Computed values

Formula  Space group  System  Functional  Remark  Adsorption energy per N atom relative to ½ N$_2$ (negative = bound, no ZPE) [eV]
TiSi$_2$  Fddd  free-standing 0.87 nm thick (111) film, axes labelled so that a is shortest and c longest, 14-layer slab, both surfaces Si-terminated, cut plane 0.28 Å above the next Si layer, 4.4 N atoms/nm² in an ordered overlayer on the upper surface  PBEsol on rescaled r2SCAN geometries  not checked against measurements; for the clean film: partly reconstructed from the ideal cut  -1.29